| Compound | Space group | Method | Width of hyperbolic range [eV] | Mean interband ε2 from 800 to 2500 nm |
|---|---|---|---|---|
| Fe2Rh3 | I4/mmm | r²SCAN | 0.00 | 38 |
| La2PdSn6 | Amm2 | r²SCAN | 0.00 | 40 |
| Al₃Sr | P6₃/mmc | r²SCAN | 0.00 | 22 |
| AgCoTe2 | R-3m | r2SCAN+rVV10 | 0.07 | 7.0 |
| Nb₃RuZr₂ | P6₃/mmc | r²SCAN | 0.00 | 59 |
| Al₂Cu₂Hf₂NiRh | P4̄m2 | r²SCAN | 0.00 | 30 |
| Ga₃Zn₂ | P3̄m1 | r²SCAN | 0.00 | 56 |
| Mg14BiSb | P-6m2 | r²SCAN | 0.00 | 76 |
| Pt12CuSn3 | P4/mmm | r²SCAN | 0.00 | 37 |
| CaSrZn₁₀ | Pmmm | r²SCAN | 0.00 | 27 |
| Pd₃SbSr₂ | R3̄m | r²SCAN | 0.00 | 33 |
| La₄Mg | R3̄m | r²SCAN | 0.00 | 52 |